First-principles data

DFT (r2SCAN) run on Ir4Si5 (P2_1/m, no. 11), neutral iridium vacancy (V(Ir)), Wyckoff position 2e at (0.3, 0.25, 0.5), Ir-rich limit finished: formation energy E_f = 2.35 eV